Computed values

According to r2SCAN+rVV10, the band of the O-H stretch of hydrogen-bonded OH bonded to Si and Zr (one mode per cell) at the reacting site after the step O-SiMe3* + ZrCl4 → O-ZrCl3* + SiMe3Cl (earlier: SiMe3(NMe2) binds at O-H and loses NMe2 as HNMe2) on SiO2(101) (α-cristobalite, 4.9 single silanols/nm²) (computational cell 1.6 nm² in area) (remark: such values missed their lab check in r2SCAN+rVV10; the product may have lower forms; rough for a hydrogen-bonded group) has an anharmonic wavenumber estimated from a Morse potential of 3359 1/cm.